Computed values

vdW-DF-C09 gives BaCaO₆Ti₂ [Amm2] (remark: doubtful: it includes the strain energy of another functional's geometry) a formation energy of -3.52 eV/atom.

DFT (LDA) gives AgMgRbTe₂ [Cmme] a formation energy of -0.68 eV/atom.